triclinic C$_{16}$H$_{12}$N$_{8}$Se$_{2}$ (P$\bar{1}$), at 3 GPa / HSE06+D3 / a: 5.329 Å / lattice constant b: 7.129 Å / c lattice constant: 9.518 Å / mass density: 2.232 g/cc / average nearest-neighbor distance: 1.191 Å / shortest H nearest-neighbour distance: 1.029 Å
cubic Ta$_{3}$TiMn$_{8}$In$_{4}$ (Pm$\bar{3}$m) / PET-OMat-S (machine-learned potential) / volume per atom: 15 Å3/atom
trigonal Ir$_{3}$PtNi$_{2}$ (P3m1) / SevenNet-l3i5 (machine-learned potential) / lowest zone-centre optic mode frequency (negative when imaginary): 42.76 1/cm
monoclinic RuIrCo$_{4}$ (C2/m) / PBEsol+SOC / net magnetization: 1.3 Bohr magnetons per atom
monoclinic CdZn$_{4}$S$_{2}$Te$_{3}$ (Cm) / DFT-r2SCAN / conduction-band effective mass: 0.14 m0
trigonal antimony sulfobromide (SbSBr) (P3m1) / DD-RSH-CAM / calculated min. direct gap: 2.087 eV / median optical transition energy E$_{med}$: 4.696 eV [expt.: SbSBr (Pnma): optical gap = 2.2 eV (approximate, light absorption)]
tetragonal bismuth oxyselenide (Bi$_{2}$O$_{2}$Se) (I4/mmm), +0.75% uniaxial strain along [100] / LAK / calculated bandgap: 0.8 eV
Pt3Te2 (R32) / DFT-r2SCAN / volume per atom: 21 Å3/atom
tetragonal GeHf$_{4}$C$_{4}$Sn (I$\bar{4}$) / DFT-PBEsol / calculated min. direct gap: 0.480 eV
trigonal SrCoPdO$_{6}$ (P$\bar{3}$1m), -1% uniaxial strain along [0001] / DFT-PBEsol (remark: doubtful) / strain energy per atom: 0.410 meV/atom
orthorhombic magnesium metagermanate (MgGeO$_{3}$) (Pbca), -1.5% biaxial strain in the (001) plane / DFT-PBEsol / conduction-band effective mass: 0.37 m0
orthorhombic Ge$_{2}$H$_{6}$O$_{2}$S (Cmcm) / LAK / conduction-band effective mass: 0.75 m0
monoclinic Rb$_{2}$PbGe$_{2}$Te$_{4}$ (C2/m) / SevenNet-0 (machine-learned potential) (remark: without LO-TO splitting) / highest optical phonon frequency at Γ: 131 1/cm
orthorhombic ZrCrSb (Pnma) / DFT-r2SCAN / mass density: 7.352 g/cc / average nearest-neighbor distance: 2.771 Å / a: 6.960 Å / lattice constant b: 4.147 Å / c lattice constant: 8.294 Å / mean bond length between the Sb site and its 9 nearest neighbours: 2.849 Å
triclinic niobium pentoxide (Nb$_{2}$O$_{5}$) (P$\bar{1}$) / G0W0+BSE / lowest direct exciton binding energy: 0.673 eV / E$_{opt}$ (first bright exciton): 4.313 eV / refractive index at 589 nm including excitonic effects: 2.264 [expt.: Nb2O5 (B, C2/c): refractive index = 2.64 (at 632.8 nm)]
trigonal barium magnesium tantalate (Ba$_{3}$MgTa$_{2}$O$_{9}$) (P$\bar{3}$m1), at 3 GPa / DFT-HSE06 / calculated min. direct gap: 5.107 eV
tetragonal Fe$_{2}$Ru$_{9}$Au (P4/mmm) / DFT-PBEsol / calculated bandgap: 0.0 eV
Ba3La3YO9 (R3) / DFT-HSE06 / calculated min. direct gap: 4.514 eV
monoclinic MgHg$_{2}$S$_{3}$ (Cm), Imm2 order / r2SCAN+D4 / energy relative to the Cc ordering: -0.004 meV/atom
rhombohedral FeCu$_{2}$Au (R$\bar{3}$m) / EAM (force field) / volume per atom: 13 Å3/atom
Cu2ZnHfS4 (Pmn21) / DFT-r2SCAN / hole effective mass (harmonic mean over directions): 1.027 m0
tetragonal Ti$_{2}$Co$_{4}$GeAl (P4/mmm) / MACE-MPA-0 (machine-learned potential) / bulk modulus B: 185 GPa
hexagonal germanium carbide (GeC) (P6$_{3}$/mmc), -1.2% uniaxial strain along [0001] / DFT-HSE06 / calculated bandgap: 1.0 eV
Ba2WCuO6 (I4/mmm), +1% biaxial strain in the (001) plane / DFT-r2SCAN / ε$_{⊥}$ (normal to the (001) plane): -1.293 %